DFT results

L12 TaIr3, pressurized to 2 GPa / HISS (remark: without LO-TO splitting) / ω_max(Γ): 201 cm⁻¹
TaNi3 (Pm-3m) / r²SCAN (remark: without LO-TO splitting) / ω_max(Γ): 243 cm⁻¹